We ran ωB97M-V/SMD//B3LYP-D4 on the second transition state in the aqueous cleavage of the Ge-Ge bond of Ge(OH)2-Ge on an edge of a ten-atom cage cut from germanium and capped with H, as on a (100) face (a cluster model of germanium) by OH⁻ (3 further explicit waters, etchant at 1 mol/L, associative path; at this point: Ge-Ge breaks) and found that its Ge-Ge Wiberg bond order (bond to the leaving group) is 0.26, its IAO atomic charge at the Ge centre is 1.25 e and its IAO charge on the leaving Ge is -0.35 e.